| formula | space group | case | functional | result |
|---|---|---|---|---|
| CuSe2 | Pnnm | (100) surface, 12.7 Å film | revPBE | N(E) within ~0.2 eV of EF 0.519 states/eV per atom |
| Mg₂CdPr | Fm3̄m | - | SCAN | V/N 23.9 Å3/atom |